Simulation summary

CCSD(T)//ωB97X-D3(BJ) run on gas-phase electron-impact dissociative ionization e + ScCl2(NCO) → ScCl(NCO)⁺ + Cl + 2e (remark: not checked against measurements) finished: thermochemical reaction threshold ΔE(0 K) = 12.20 eV
ωB97M-V//ωB97X-D3(BJ) run on gas-phase dissociative ionization e⁻ + Rh(hfac) → Rh + hfac⁺ (rearranged) + 2 e⁻, hfac: hexafluoroacetylacetonato (remark: not checked against measurements; a ground state's spin is unsure; an atom's spin-orbit lowering may be too small) finished: thermochemical reaction threshold ΔE(0 K) = 13.84 eV
r2SCAN-D4//ωB97X-D3(BJ) run on the gas-phase dissociative electron attachment e⁻ + HfCl2Br2 → HfCl2Br + Br⁻ (remark: not checked against measurements) finished: thermochemical reaction threshold ΔE(0 K) = 1.24 eV
ωB97M-V//ωB97X-D3(BJ) run on the gas-phase dissociative electron attachment e⁻ + GaMe2(CF3) → GaMe(CF3)⁻ + CH3 (remark: not checked against measurements) finished: thermochemical reaction threshold ΔE(0 K) = 1.37 eV
B2GP-PLYP-D3(BJ)//ωB97X-D3(BJ) run on gas-phase dissociative electron attachment e⁻ + MoF5(NHtBu) → MoF4(NHtBu) + F⁻ (remark: not checked against measurements) finished: thermochemical reaction threshold ΔE(0 K) = -0.01 eV
PBE0-D3(BJ)//ωB97X-D3(BJ) run on gas-phase reaction e + RuO2I2 → RuO2I + I⁺ + 2e (remark: not checked against measurements; includes a large, rough spin-orbit shift) finished: thermochemical reaction threshold ΔE(0 K) = 11.99 eV
B2GP-PLYP-D3(BJ)//ωB97X-D3(BJ) run on the gas-phase ion-pair formation e⁻ + Si(OH)(OMe)2 → Si(OMe)2⁺ + OH⁻ + e⁻ (remark: not checked against measurements) finished: thermochemical reaction threshold ΔE(0 K) = 10.06 eV
r2SCAN-D4//ωB97X-D3(BJ) run on the gas-phase dissociative ionization e⁻ + SiH3OO → O2 + SiH3⁺ + 2 e⁻, parent molecule: silylperoxyl radical (remark: not checked against measurements) finished: thermochemical reaction threshold ΔE(0 K) = 10.15 eV
ωB97M-V//ωB97X-D3(BJ) run on electron-induced heterolytic cleavage MoCl5(OH) → MoCl4(OH)⁺ + Cl⁻ in the gas phase (remark: not checked against measurements) finished: thermochemical reaction threshold ΔE(0 K) = 6.62 eV
ωB97M-V//ωB97X-D3(BJ) run on the gas-phase dissociative ionization e⁻ + MoCl2(NMe2) → MoCl(NMe2) + Cl⁺ + 2 e⁻ (remark: not checked against measurements) finished: thermochemical reaction threshold ΔE(0 K) = 17.32 eV
CCSD(T)//ωB97X-D3(BJ) run on gas-phase electron-impact dissociative ionization e + CH2Br → CHBr⁺ + H + 2e (remark: not checked against measurements) finished: thermochemical reaction threshold ΔE(0 K) = 13.29 eV
r2SCAN-D4//ωB97X-D3(BJ) run on the gas-phase dissociative electron attachment e⁻ + GeH(GeH3) → GeH + GeH3⁻ (remark: not checked against measurements) finished: thermochemical reaction threshold ΔE(0 K) = 0.69 eV
ωB97M-V//ωB97X-D3(BJ) run on gas-phase dissociative electron attachment e⁻ + iPrNH2 → CH3CHNH2⁻ + CH3, parent molecule: isopropylamine (remark: not checked against measurements) finished: thermochemical reaction threshold ΔE(0 K) = 3.98 eV
r2SCAN-D4//ωB97X-D3(BJ) run on the gas-phase dissociative electron attachment e⁻ + GeMeBr → GeBr + CH3⁻ (remark: not checked against measurements) finished: thermochemical reaction threshold ΔE(0 K) = 2.61 eV
CCSD(T)//ωB97X-D3(BJ) run on Br atom elimination from SeO2Br2 upon gas-phase electron capture to leave the SeO2Br⁻ anion (remark: not checked against measurements) finished: thermochemical reaction threshold ΔE(0 K) = -3.03 eV
B2GP-PLYP-D3(BJ)//ωB97X-D3(BJ) run on the gas-phase dissociative ionization e⁻ + ZrClI → ZrCl + I⁺ + 2 e⁻ (remark: not checked against measurements; includes a large, rough spin-orbit shift; a ground state's spin is unsure) finished: thermochemical reaction threshold ΔE(0 K) = 14.35 eV